First-principles data

clean Mo(110) surface, reaction MoO2Br2 → MoO2Br* + Br* at a full inhibitor layer of (dimethylamino)trimethylsilane (bound by SiMe3(NMe2) → SiC5H14N* + ½ H2; 2.0 per nm²), less one molecule per cell,, 1.54 nm² supercell; optB88-vdW//r2SCAN+rVV10 (remark: not checked against measurements; other bonds change too); reaction energy to the adsorbed products, relative to the separated reactants -5.39 eV
Ru(0001), with a quarter layer of O in hcp hollows (2×2), reaction MoO2Cl2 → MoOCl2* + O*, 1.01 nm² cell; rev-vdW-DF2//r2SCAN+rVV10 (remark: not checked against measurements); reaction energy to the adsorbed products, relative to the separated reactants -1.58 eV